Computed values

PBEsol gives Ta2V3C2N3 (space group P-6m2) a ΔHf of -0.83 eV atom⁻¹. PET-OMat-S (machine-learned potential) gives Al2Ca3GaLa3Si3 (space group C2, No. 5) a ΔHf of -0.55 eV atom⁻¹. HSE06 predicts that Al4As3In3P4 (space group R3m, No. 160) (at 2 GPa) has a lowest zone-centre optic mode frequency (negative when imaginary) of 34.47 cm⁻¹. LDA gives Ag5F2NaPo2 (space group I4/mmm, No. 139) an electronic DOS in a window of about ±0.4 eV centered on the Fermi energy of 0.182 states/eV per atom. SevenNet-l3i5 (machine-learned potential) gives ScYZr (space group P3m1, No. 156) an elastic stiffness constant C44 of 14.74 GPa, a Hill-averaged Poisson ratio of 0.349, a longitudinal sound speed in the polycrystalline material of 4.421 km s⁻¹, an isotropic aggregate VS of 2.131 km s⁻¹ and a θD from the mean sound velocity of 239.8 K. PET-MAD-S 1.6 (machine-learned potential) gives Cs2F6RbSb (space group R3, No. 146) an incompressibility of 26 GPa. WC predicts that MgSe3Zn2 (space group Cm, No. 8) has a conduction-band effective mass of 0.12 m0. rev-vdW-DF2 predicts that AlNiTa (space group Imma, No. 74) (remark: doubtful: it includes the strain energy of another functional's geometry) has a ΔHf of -0.44 eV atom⁻¹. HSE06+D3 predicts that HfMo2O8 (space group P-3m1, No. 164) (-3.6% biaxial strain in the (0001) plane, other dimensions held) has a theoretical direct band gap of 4.917 eV, a strain energy of 25.84 meV atom⁻¹ and a ⟨σ∥⟩ (tension positive) of -7.128 GPa. PBEsol predicts that Ag2PdY3 (space group P-3m1, No. 164) has an elastic stiffness constant C33 of 135.2 GPa, an elastic stiffness constant C44 of 30.51 GPa, a Hill-averaged Poisson ratio of 0.330, a longitudinal sound speed in the polycrystalline material of 4.162 km s⁻¹, an isotropic aggregate VS of 2.099 km s⁻¹ and a θD from the mean sound velocity of 249.3 K. PBEsol gives F6LiRbZn (space group P312, No. 149) (-1.5% uniaxial strain along [0001]) a strain energy of 0.317 meV atom⁻¹ and a uniaxial tensile stress (negative in compression) of -0.403 GPa. LDA predicts that GeSn (space group P3m1, No. 156) (at 1.5 GPa) has an atomic volume of 26.7 Å³ per atom. LDA gives C4GeSi5 (space group Cm, No. 8) an electronic DOS in a window of about ±0.2 eV centered on the Fermi energy of 0.096 states/eV per atom. SevenNet-0 (machine-learned potential) gives HfZr2Ni (space group P4/mmm) an elastic stiffness constant C44 of 6.25 GPa, a Hill-averaged Poisson ratio of 0.450, a longitudinal sound speed in the polycrystalline material of 3.808 km s⁻¹, an isotropic aggregate VS of 1.149 km s⁻¹ and a θD from the mean sound velocity of 143.6 K. AM05 predicts that AlB4Mo (space group P6/mmm, No. 191) (-2.4% uniaxial strain along [1-100]) has an electronic DOS in a window of about ±0.2 eV centered on the Fermi energy of 0.364 states/eV per atom. r2SCAN+D3(BJ) gives BeCd3Se2Te2 (space group Pmm2, No. 25) (remark: doubtful) a mean electronic dielectric constant ε∞ of 6.948 and a n_avg (long-wavelength limit, mean over directions) of 2.636.